Formula; Case; Theory; Remark; Result
an O vacancy with added 2 F near the interface of amorphous HfO2 on amorphous InGaZn4O7; 0.2 Å into the amorphous HfO2 from interface 1; r²SCAN; "one site in one model; the defect moves or rebonds away from this site; a lower structure may be missing; not checked against measurements"; "ΔE of the passivation reaction with F2 molecules as reference, EF = midgap of a-InGaZn4O7 (ΔE < 0 exothermic) -4.30 eV; ΔE_rxn for passivation from 2 HF releasing H2 (exothermic negative), at mid-gap EF of amorphous InGaZn4O7 1.33 eV"
O vacancy with 2 F added, near the interface between amorphous SiO2 and the amorphous InGaZnO4 beneath it (model 2); 6.6 Å from interface 1 on the amorphous InGaZnO4 side; HISS; "one site in one model; a nearby site is lower; a lower state of another sort isn't counted; a lower structure may be missing; not checked against measurements"; "ΔE of the passivation reaction with F2 molecules as reference, EF = midgap of a-InGaZnO4 (ΔE < 0 exothermic) -6.93 eV; ΔE_rxn for passivation from 2 HF releasing H2 (exothermic negative), at mid-gap EF of amorphous InGaZnO4 -0.85 eV"
O-deficient site (V_O) with 2 F added, close to the a-Al2O3/a-InGaZnO4 interface; 0.6 Å from interface 1 on the amorphous Al2O3 side; HISS; "one site in one model; a lower structure may be missing; includes a wider rearrangement of the stack; not checked against measurements"; "ΔE of the passivation reaction with F2 molecules as reference, EF = midgap of a-InGaZnO4 (ΔE < 0 exothermic) -4.66 eV; ΔE_rxn for passivation from 2 HF releasing H2 (exothermic negative), at mid-gap EF of amorphous InGaZnO4 1.42 eV"
Ge dangling bond (backed by two Si and one Ge) with added F near the interface of SiO2 on relaxed Si0.25Ge0.75(001); z = 1.4 Å into Si0.25Ge0.75, with z = 0 at interface 1; r²SCAN; "one site in one model; the site was built around H, so may be tight; a lower structure may be missing; not checked against measurements"; "passivation reaction energy relative to F2 molecules, with the Fermi level at Si0.25Ge0.75 midgap (negative if exothermic) -3.90 eV; passivation reaction energy (negative if exothermic) from HF, releasing 1/2 H2 (Fermi level at mid-gap of Si0.25Ge0.75) -1.08 eV"
near-interfacial V_O defect with one F atom added, a-HfO2 on a-In3GaZn2O8; 1.2 Å from interface 1 on the amorphous In3GaZn2O8 side; HSE06; "one site in one model; the defect moves or rebonds away from this site; a lower structure may be missing; not checked against measurements"; "ΔE of the passivation reaction with F2 molecules as reference, EF = midgap of a-In3GaZn2O8 (ΔE < 0 exothermic) -2.87 eV; passivation reaction energy with HF as source and 1/2 H2 as by-product, EF at mid-gap of amorphous In3GaZn2O8 (negative if exothermic) 0.04 eV"
a Si dangling bond (backed by two Si and one O) with added F near the interface of HfO2 on Si(001); 0.5 Å into the Si from interface 1, the upper (001) face of Si against HfO2; HISS; "one site in one model; the site was built around H, so may be tight; a lower structure may be missing; not checked against measurements"; "ΔE_rxn for passivation (ref. molecular F2, EF at Si midgap, neg. = exothermic) -5.57 eV; reaction energy for passivation by HF with release of 1/2 H2 (EF at Si mid-gap, negative = exothermic) -2.53 eV"
Ge dangling bond (Ge_3≡Ge•) with added F near the Al2O3/Ge(001) interface; 0.3 Å deep in Ge, interface 1, top Al2O3/Ge(001) interface; HISS; "one site in one model; includes a wider rearrangement of the stack; the site was built around H, so may be tight; a lower structure may be missing; the passivant also bonds to other atoms; not checked against measurements"; "ΔE_rxn for passivation (ref. molecular F2, EF at Ge midgap, neg. = exothermic) -3.18 eV; reaction energy for passivation by HF with release of 1/2 H2 (EF at Ge mid-gap, negative = exothermic) -0.14 eV"
O-deficient site (V_O) with 2 F added, close to the a-HfO2/a-In2O3 interface; 0.0 Å from interface 1 on the amorphous HfO2 side; HSE06; "one site in one model; a lower structure may be missing; includes a wider rearrangement of the stack; not checked against measurements"; "ΔE of the passivation reaction with F2 molecules as reference, EF = midgap of a-In2O3 (ΔE < 0 exothermic) -5.20 eV; ΔE_rxn for passivation from 2 HF releasing H2 (exothermic negative), at mid-gap EF of amorphous In2O3 0.61 eV"
Si dangling bond with three C neighbors and an added F atom near the 4H-SiC(1-100)/SiO2 interface; 0.4 Å on the 4H-SiC side of interface 2; HISS; "one site in one model; the site was built around H, so may be tight; a lower structure may be missing; not checked against measurements"; "energy of the passivation reaction with atoms taken from or returned to F2 molecules, for a Fermi level in the middle of the 4H-SiC band gap (negative when exothermic) -4.78 eV; passivation reaction energy (negative if exothermic) from HF, releasing 1/2 H2 (Fermi level at mid-gap of 4H-SiC) -1.74 eV"
SiO2 on (110)-oriented Si; Si dangling bond (backed by three Si, a centre of the Pb family) with added F near the interface, 0.8 angstroms inside the silicon from interface 2; r²SCAN; "one site in one model; the site was built around H, so may be tight; a lower structure may be missing; not checked against measurements"; "ΔE_rxn for passivation (ref. molecular F2, EF at Si midgap, neg. = exothermic) -4.66 eV; reaction energy for passivation by HF with release of 1/2 H2 (EF at Si mid-gap, negative = exothermic) -1.84 eV"
SiO2 on Si0.75Ge0.25(110) strained to Si; Si dangling bond (backed by three Si, a centre of the Pb family) with added F near the interface, 0.8 Å into the Si0.75Ge0.25 from interface 2; HSE06; "one site in one model; the site was built around H, so may be tight; a lower structure may be missing; not checked against measurements"; "passivation reaction energy relative to F2 molecules, with the Fermi level at Si0.75Ge0.25 midgap (negative if exothermic) -4.57 eV; passivation reaction energy (negative if exothermic) from HF, releasing 1/2 H2 (Fermi level at mid-gap of Si0.75Ge0.25) -1.66 eV"
As dangling bond (backed by one As, one Ga and one In) with added F near the interface of Al2O3 on As-terminated In0.5Ga0.5As(001); in In0.5Ga0.5As, 1.3 Å from the lower As-terminated In0.5Ga0.5As(001)/Al2O3 interface (no. 2); r²SCAN; "one site in one model; the site was built around H, so may be tight; a lower structure may be missing; the passivant doesn't stay bonded at the defect; the defect moves or rebonds away from this site; not checked against measurements"; "passivation reaction energy relative to F2 molecules, with the Fermi level at In0.5Ga0.5As midgap (negative if exothermic) -3.51 eV; passivation reaction energy (negative if exothermic) from HF, releasing 1/2 H2 (Fermi level at mid-gap of In0.5Ga0.5As) -0.69 eV"
an O vacancy with added F near the interface of amorphous HfO2 on amorphous InGa3Zn2O8; 2.0 Å into the amorphous HfO2 from interface 1; HISS; "one site in one model; includes a wider rearrangement of the stack; a lower structure may be missing; not checked against measurements"; "ΔE of the passivation reaction with F2 molecules as reference, EF = midgap of a-InGa3Zn2O8 (ΔE < 0 exothermic) -2.03 eV; passivation reaction energy with HF as source and 1/2 H2 as by-product, EF at mid-gap of amorphous InGa3Zn2O8 (negative if exothermic) 1.02 eV"
N vacancy with added 2 F near the interface of Al2O3 on GaN(0001); 1.5 Å from the Al2O3/Ga-face GaN(0001) interface (interface 1), on the GaN side; HISS; "one site in one model; the defect moves or rebonds away from this site; includes a wider rearrangement of the stack; not checked against measurements"; "passivation reaction energy relative to F2 molecules, with the Fermi level at GaN midgap (negative if exothermic) -7.31 eV; passivation reaction energy (negative if exothermic) from 2 HF, releasing H2 (Fermi level at mid-gap of GaN) -1.23 eV"
Si dangling bond (backed by two Si and one O) with added F near the interface of HfO2/SiO2 on Si(001); depth 0.5 Å in the Si, lower (001) face against SiO2, interface 4; r²SCAN; "one site in one model; the site was built around H, so may be tight; a lower structure may be missing; not checked against measurements"; "ΔE_rxn for passivation (ref. molecular F2, EF at Si midgap, neg. = exothermic) -5.50 eV; reaction energy for passivation by HF with release of 1/2 H2 (EF at Si mid-gap, negative = exothermic) -2.68 eV"
O vacancy with added 2 F near the interface of SiO2 on the polar faces of GaN; interface 1, GaN (0001) (Ga face)/amorphous SiO2, d = 0.7 Å into the SiO2; HISS; "one site in one model; not checked against measurements"; "passivation reaction energy relative to F2 molecules, with the Fermi level at GaN midgap (negative if exothermic) -9.39 eV; passivation reaction energy (negative if exothermic) from 2 HF, releasing H2 (Fermi level at mid-gap of GaN) -3.31 eV"
O vacancy with added 2 F near the interface of orthorhombic Hf0.5Zr0.5O2(100) on amorphous SiO2; within orthorhombic-phase Hf0.5Zr0.5O2 at a distance of 0.3 Å from interface 1; HISS; "one site in one model; the defect moves or rebonds away from this site; not checked against measurements"; "passivation reaction energy (negative if exothermic) exchanging atoms with F2 molecules (Fermi level at mid-gap of orthorhombic Hf0.5Zr0.5O2) -6.90 eV; passivation reaction energy (negative if exothermic) from 2 HF, releasing H2 (Fermi level at mid-gap of orthorhombic Hf0.5Zr0.5O2) -0.82 eV"
O-deficient site (V_O) with 2 F added, close to the a-HfO2/a-SiO2 interface; 1.2 Å from interface 1 on the amorphous HfO2 side; r²SCAN; "one site in one model; a nearby site is lower; a lower state of another sort isn't counted; a lower structure may be missing; includes a wider rearrangement of the stack; not checked against measurements"; "ΔE of the passivation reaction with F2 molecules as reference, EF = midgap of a-HfO2 (ΔE < 0 exothermic) -9.22 eV; ΔE_rxn for passivation from 2 HF releasing H2 (exothermic negative), at mid-gap EF of amorphous HfO2 -3.58 eV"
O vacancy with added 2 F near the interface of Al2O3 on Al0.25Ga0.75N(0001); interface 2, Al0.25Ga0.75N (000-1) (N face)/amorphous Al2O3, d = 1.1 Å into the Al2O3; r²SCAN; "one site in one model; the defect moves or rebonds away from this site; not checked against measurements"; "passivation reaction energy relative to F2 molecules, with the Fermi level at Al0.25Ga0.75N midgap (negative if exothermic) -9.16 eV; passivation reaction energy (negative if exothermic) from 2 HF, releasing H2 (Fermi level at mid-gap of Al0.25Ga0.75N) -3.52 eV"
an O vacancy with added F near the interface of Si4O5N2 on Si(001); 0.3 Å into the amorphous Si4O5N2 from interface 1; r²SCAN; "one site in one model; not checked against measurements"; "ΔE_rxn for passivation (ref. molecular F2, EF at Si midgap, neg. = exothermic) -3.79 eV; reaction energy for passivation by HF with release of 1/2 H2 (EF at Si mid-gap, negative = exothermic) -0.97 eV"
O-deficient site (V_O) with 2 F added, close to the a-Al2O3/a-InGaZn4O7 interface; 1.0 Å from interface 1 on the amorphous InGaZn4O7 side; r²SCAN; "one site in one model; a lower structure may be missing; not checked against measurements"; "ΔE of the passivation reaction with F2 molecules as reference, EF = midgap of a-InGaZn4O7 (ΔE < 0 exothermic) -6.18 eV; ΔE_rxn for passivation from 2 HF releasing H2 (exothermic negative), at mid-gap EF of amorphous InGaZn4O7 -0.55 eV"
near-interfacial V_O defect with one F atom added, a-HfO2 on a-InGaZnO4; 1.9 Å from interface 1 on the amorphous HfO2 side; HSE06; "one site in one model; includes a wider rearrangement of the stack; a lower structure may be missing; not checked against measurements"; "ΔE of the passivation reaction with F2 molecules as reference, EF = midgap of a-InGaZnO4 (ΔE < 0 exothermic) -2.08 eV; passivation reaction energy with HF as source and 1/2 H2 as by-product, EF at mid-gap of amorphous InGaZnO4 (negative if exothermic) 0.83 eV"
near-interface O vacancy with F incorporated in an amorphous Al2O3/bixbyite In2O3(001) stack; at a depth of 2.4 Å from interface 1 in bixbyite In2O3; r²SCAN; "one site in one model; not checked against measurements"; "defect passivation energy for atom exchange with F2 molecules at a mid-gap Fermi level in bixbyite-type In2O3 (negative when exothermic) -4.00 eV; passivation reaction energy (negative if exothermic) from HF, releasing 1/2 H2 (Fermi level at mid-gap of bixbyite In2O3) -1.19 eV"
trivalent Si (bonded to one Ge, one O and one Si) with added F near the interface of the HfO2/SiO2 gate dielectric with strained Si0.75Ge0.25(001) lattice-matched to Si; 0.6 Å into the Si0.75Ge0.25 from interface 1, its upper (001) face against SiO2; HSE06; "one site in one model; the site was built around H, so may be tight; a lower structure may be missing; not checked against measurements"; "passivation reaction energy relative to F2 molecules, with the Fermi level at Si0.75Ge0.25 midgap (negative if exothermic) -5.18 eV; passivation reaction energy (negative if exothermic) from HF, releasing 1/2 H2 (Fermi level at mid-gap of Si0.75Ge0.25) -2.27 eV"